Computed values

fluorinated monoclinic HfO2(-111), with 18.3 F per nm², reaction HfBr2* + F* + HBr(g) → HfBr3* + HF(g) at a top Hf atom (originally bonded to 6 F; already out on the surface, 6.3 Å from its lattice site), in a rebuilt form of the surface, 1.31 nm² cell / rev-vdW-DF2//r²SCAN+rVV10 (remark: not checked against measurements; the surface has many rebuilt forms, and lower ones may exist; the surface is metastable, as it has a lower form) / reaction energy of the ligand's uptake: 0.29 eV
amorphous In-Ga-Zn-O (In:Ga:Zn = 1:4:1), O atom (bonded to 1 In and 2 Ga; 2.70 Å from the defect) at an O vacancy holding two H (charge +2; as one H on metal and a hydroxyl; the missing O was bonded to 3 Ga and 1 Zn; nearest metals Ga at 1.8 Å, Ga at 2.0 Å, Ga at 2.4 Å, Zn at 2.7 Å and Ga at 3.5 Å) / LAK on r²SCAN geometries (remark: such values missed their lab check; a learned potential made the glass) / quadrupole coupling C_Q of ¹⁷O: 4.87 MHz
CW (P-6m2, No. 187), Fe_{C} defect, rich limits set by the pure elements or spontaneous vacancies, ignoring other compounds / PBEsol on r²SCAN geometries (remark: not checked against measurements) / solution energy (W-rich, Fe from bulk Fe): 5.93 eV / solution energy (C-rich, Fe from bulk Fe): 6.42 eV
amorphous In-Zn-O with In:Zn = 1:3, Zn atom (neighbours O at 1.90, 2.01 and 2.05 Å; H at 1.62 Å; nearest metal Zn at 2.97 Å; 1.62 Å from the defect) at an O vacancy holding one H (charge -1; as H on metal; the missing O was bonded to 2 In and 1 Zn; nearest metals Zn at 1.9 Å, In at 2.1 Å, In at 2.2 Å, Zn at 2.6 Å and Zn at 2.9 Å) / LAK on r²SCAN geometries (remark: such values missed their lab check; a learned potential made the glass; it may ionize in a larger cell; metals trap two of the electrons, and in HSE06 such forms are almost never as stable as charge +1) / quadrupole coupling C_Q of ⁶⁷Zn: -24.3 MHz / field-gradient asymmetry η: 0.15
bixbyite In2O3 (Ia-3, No. 206), H_{i}–C_{O}, charge 0, spin 1/2, about C1 symmetry, nucleus: In with 5 O at 2.14 to 2.22 Å and 1 C at 2.40 Å, 2.4 Å from the atom with the most spin / DD-PBE0 on HSE06 geometries (remark: this charge is never the stable one) / quadrupole coupling eQVzz/h of ¹¹⁵In: -98.1 MHz / net spin on the atom (in its Voronoi cell): 0.009 electrons
Si–Ge bond oxidation in SiH2(GeH3)-GeH3 (SiGe model cluster) by aqueous HO2⁻, 2 further explicit waters, etchant at 1 mol/L, multistep oxidation / ωB97M-V/SMD//B3LYP-D4 (remark: this method missed its lab check; ωB97M-V's barriers for Ge and SiGe are far above those from measured etch rates) / Gibbs energy barrier at 25 °C (largest rise from the reactants or any minimum reached first): 54.0 kJ/mol / log10 of the Eyring rate per bond in s⁻¹ (25 °C, 1 mol/L of etchant): 3.3 / log10 of the second-order Eyring rate constant per bond in L mol⁻¹ s⁻¹ (25 °C, dilute limit): 3.3
breaking of the Si–N bond in the SiCN model compound Si(CH3)3-NHSiH3 by HF combined with HCl under aqueous conditions, 3 further explicit waters, etchant at 1 mol/L, its parts already together, direct path with no adduct / ωB97M-V/SMD//B3LYP-D4 (remark: this method missed its lab check) / electronic energy of the reactant complex relative to the separated reactants: -80.9 kJ/mol / electronic energy of the transition state relative to the separated reactants (Si-F forms, Si-N breaks and 2 H transfers): -50.2 kJ/mol / electronic energy of the product complex relative to the separated reactants: -132.0 kJ/mol
Si0.5Ge0.5(100) with the buckled-dimer p(2×2) reconstruction, originally bare, with an adsorbed H density of 8.2 atoms nm⁻², reaction H(g) → H(surface), 1.23 nm² cell / RPBE//r²SCAN+rVV10 (remark: r2SCAN+rVV10 missed its lab check on metals; a rebuilt layer, which a real surface needn't reach; one random arrangement of the alloy) / mean reaction energy (from zero up to this coverage): -2.75 eV
reconstructed amorphous SiO2 with F, one impact of a neutral 25 eV H atom, incident along the normal, on a line that passes 0.56 Å from F 1.4 Å below the top and 0.92 Å from Si 2.3 Å below the top, slab at 0 K, at the moment of the greatest force on the projectile / r²SCAN molecular dynamics (remark: one trajectory, not a mean; a learned potential made the glass) / force on the projectile: 93.3 eV/Å / distance from the projectile to the nearest O atom: 0.58 Å / depth of the projectile (below the host's highest atom, negative above it): 2.97 Å / kinetic energy of the projectile: 1.35 eV
Hf0.5Zr0.5O2:Sc,H (P21/c monoclinic) with 3.12% cation-site Sc and 1.56% anion-site H, stress-free, one quasi-random Zr16Hf15ScO63H cell / DFT-HSE06 (remark: not checked against measurements) / calculated band gap (counting any defect levels): 5.5 eV
Br-doped cubic ZnS (F-43m) with 6.25% of the S sites substituted (1.6×10²¹ cm⁻³), periodic array of neutral dopants, at the undoped r2SCAN lattice, no spin-orbit coupling / TASK on r²SCAN geometries (remark: not checked against measurements; the Fermi level is uncertain; the sampled k-points may miss some valleys) / Fermi level above the conduction band edge: 0.966 eV
a shorted capacitor of wurtzite AlN (0001) between Al(111) electrodes, 8 cation planes thick, fcc Al strained to fit the film, abrupt single-domain model, polarized from bottom to top, with one N vacancy in the layer of cation plane 7 from the bottom, one per 58 Å², neutral cell, planes counted from the interface that the polarization points away from / r²SCAN+rVV10 (remark: not checked against measurements; an electrode reconstructed) / density of states at the Fermi level in cation plane 7: 0.0055 per eV per cation / density of states at the Fermi level in cation plane 8: 0.037 per eV per cation
[Hf(C2H5O2)(OH)(H2O)6]²⁺(aq), dodecahedral, singlet, ligand bound by 1 alcohol O, protonated at alcohol O; ligand, in any protonation state: ethylene glycol / B3LYP-D4/C-PCM with 12 explicit outer waters / mean bond length from Hf to the ligand's alcohol O: 2.047 Å / mean bond length from Hf to hydroxide: 2.065 Å / mean bond length from Hf to water: 2.310 Å / number of hydrogen bonds donated to the outer waters: 10 / number of hydrogen bonds accepted from the outer waters: 3
amorphous In-Ga-Zn-O (In:Ga:Zn = 2:1:1), O atom (bonded to 3 Ga; 3.30 Å from the defect) at an O vacancy with one H 3.1 Å away (charge -1; as H on metal; the missing O was bonded to 1 Ga and 2 Zn; the metals nearest to the vacant site are Zn at 1.6 Å, Ga at 1.6 Å, Zn at 2.2 Å, Zn at 2.6 Å and In at 3.3 Å) / DFT-r2SCAN (remark: such values missed their lab check; a learned potential made the glass; the structure isn't a minimum in HSE06; it may ionize in a larger cell; metals trap two of the electrons, and in HSE06 such forms are almost never as stable as charge +1) / quadrupole coupling C_Q of ¹⁷O: 4.36 MHz / field-gradient asymmetry η: 0.58
the aqueous cleavage of the Ga-O bond of Ga(OH)2(H2O)-OSn(OH)3 (a cluster model of an oxide of In, Ga, Zn or Sn, such as IGZO or ITO) by HF with H3O⁺, 3 further explicit waters, etchant at 1 mol/L, its parts already together, a path on which the metal first binds the new group / PBE0-D3(BJ)/SMD//B3LYP-D4 (remark: this method missed its lab check; the change with temperature is unreliable; the metal has fewer neighbors than in many solids, so may react far more easily than its film; the metal may hold too few waters; ωB97M-V's barriers on metals are below measured ones; forms with a further bridge, which can be much lower, were left out) / log10 of the Eyring rate per bond in s⁻¹ (80 °C, 1 mol/L of preassociated etchant): 5.9
perovskite CaTiO3 with 2 La for Ca and 2 Al for Ti in 8 formula units, one quasi-random cell, stress-free, space group P1, pseudocubic axes a ≤ b ≤ c / DFT (LDA) (remark: the same calculation in r2SCAN+rVV10 missed its lab check; the perovskite cell's tilts and polarity may come from its cation order; the cell is polar, so this may be a frozen ferroelectric's response) / soft-mode frequency along c: 97 cm-1